crystal  symmetry  case  functional  remark  result
ordered Hf0.5Zr0.5O2  Pc  La_Zr-Ti_Hf pair, polar orthorhombic phase, alternating Hf/Zr (001) layers, charge state -2, S = 1/2, approximately C1 symmetry  r2SCAN on HSE06 geometries  -  spin population summed over all Hf atoms 0.02 electrons; spin population summed over all La atoms 0.00 electrons; spin population summed over all O atoms 0.08 electrons; spin population summed over all Ti atoms 0.87 electrons; spin population summed over all Zr atoms 0.03 electrons
HF-induced Si–H bond breaking in the silicon model cluster SiH(SiH3)(OH)–H in water  -  associative attack at 1 molar etchant, with 3 more water molecules included explicitly  r2SCAN-D4/SMD//B3LYP-D4  this method missed its lab check  maximum Gibbs energy rise from the reactants or any minimum to a later transition state at 25 °C 47.6 kJ/mol; common logarithm of the transition-state theory (TST) rate per bond per second in 1 molar etchant at 25 °C 4.5
SiH3SiH2–H bond-breaking step Si2H6* → SiH3SiH2* + H* on Si-terminated Mo3Si(110) with 3.0 CO nm⁻² preadsorbed  -  slab cell with a surface area of 1.35 nm²  harmonic transition-state theory on r2SCAN+rVV10//rev-vdW-DF2  the same calculation in rev-vdW-DF2 missed its lab check on clean surfaces' barriers; the saddle has no imaginary mode on a rigid slab  log10(s_r) at 300 °C, with s_r the reactive sticking coefficient without blocking by the layer 0.0
α-cristobalite SiO2 (101) with silanol number α_OH = 4.9 nm⁻² (single silanols)  -  surface O atom (bonded to H and Si, and to Ga of the adsorbate; donating an H bond to O; 0.1 Å below the adsorbate-free surface's top heavy atom) beside the adsorbed product of the step O-GaMe2* + NH3 → O-GaMe(NH2)* + CH4 (earlier: GaMe3 binds at O-H and loses Me as CH4), θ = 0.61 nm⁻²  r2SCAN on r2SCAN+rVV10 geometries  the product may have lower forms  net Bader charge of the oxygen atom in the ground state -1.47 e; final-state partial charge on O from Bader analysis, including the charge of the core hole -0.90 e
GaN  -  Fe_i, orientation-averaged, defect charge +3, spin moment 5 μ_B, neglecting scattering by free electrons and holes  HSE06 (partly with r2SCAN force constants) + T-matrix and Boltzmann transport  the same calculation in r2SCAN missed its lab check on dopants that give free carriers; the defect's scattering is probably a little low; leaves out scattering by the defect's spin or reorientation  critical defect concentration for a 10% drop in κ_L at room temperature 3.4e+18 cm^-3; critical defect concentration for a 50% drop in κ_L at room temperature 5.4e+19 cm^-3
otherwise Cl-covered Ge(001)-2×1  -  band of the rock of SiH3 bonded to Ge (2 modes per cell) at the reacting site after the step SiH4(g) → SiH3* + H* (at the two atoms of one dimer (bare Ge and bare Ge)), 2.6 nm² cell  DFT (PBEsol)  not checked against measurements; the product may have lower forms  infrared intensity per cell for polarization perpendicular to the surface 0.6 km/mol
m-ZrO2  -  F_O-Ge_Zr pair, charge 0, spin 1/2, on the O site with 3 Zr at a mean 2.09 Å, about C1 symmetry, nucleus: Ge with 4 O at 1.83 to 2.23 Å, part of the defect and with the most spin  PBEsol on HSE06 geometries  this charge is never the stable one  e²qQ/h of ⁷³Ge 26.2 MHz; Voronoi spin population of the atom 0.418 electrons
cubic Cu  Fm-3m  Mo-Ti pair (Mo on Cu's site and Ti on Cu's site), periodic simulation cell of 108 sites  RPBE on rescaled r2SCAN geometries  not checked against measurements; the interaction reaches far, so further shells and periodic images may matter; only an order of magnitude, with no vibrational entropy  log₁₀ K_pair at 100 °C (dilute-limit equilibrium ratio of pair concentration to the product of isolated-solute concentrations, all per host atom) 8.1; log₁₀ K_pair at 400 °C (dilute-limit equilibrium ratio of pair concentration to the product of isolated-solute concentrations, all per host atom) 5.0
Mg/Mo co-doped rocksalt AlN with 6.25% Mg and 2.08% Mo on the cation sites  -  cell and ions relaxed to zero stress, single Al44Mg3MoN48 SQS cell  r2SCAN+rVV10  -  ECN of Al 5.9; average bond length of Al 2.022 Å; ECN of Mg 6.0; average bond length of Mg 2.103 Å; ECN of Mo 5.8; average bond length of Mo 2.006 Å
gaseous InF2I  -  name: difluoroiodoindium  G0W0@ωB97X-D3(BJ)//ωB97X-D3(BJ)  not checked against measurements  binding energy of the occupied level numbered 8 from the HOMO, degenerate sets counted once 26.5 eV; binding energy of the occupied level numbered 9 from the HOMO, degenerate sets counted once 35.2 eV
beta-Si3N4  P63/m  Hf on Si's site next to a vacancy of N, on the N site with 3 Si neighbours at a mean 1.73 Å, net spin 0 μB at charge +1 and 1 μB at charge 0  HISS  such values missed their lab check  PL FWHM (0 K, electron capture, initial charge +1) 0.54 eV; emission FWHM at 0 K for hole capture in charge state 0 0.53 eV
amorphous In-Ga-Zn oxide (In:Ga:Zn = 2:1:3)  -  In atom (with a share of the trapped electrons; neighbours O at 2.16, 2.19, 2.25 and 2.35 Å; nearest metal Zn at 2.81 Å; 1.76 Å from the defect) at an O vacancy (charge 0; the missing O was bonded to 2 In and 2 Zn; nearest metals Zn at 1.4 Å, In at 1.8 Å, Zn at 1.9 Å, In at 2.5 Å and In at 3.5 Å)  HSE06 ΔSCF on r2SCAN geometries  not checked against measurements; a learned potential made the glass  In 3d core-level shift (CLS) from the mean In binding energy in the pristine film -0.01 eV